RPBE at r²SCAN's lattice run on Si, Au(Si)-Oᵢ, charge 0, Cs symmetry finished: mean distance from O to 2 Si neighbours (for the defect's O, 64-site cell, one k-point) = 1.646 Å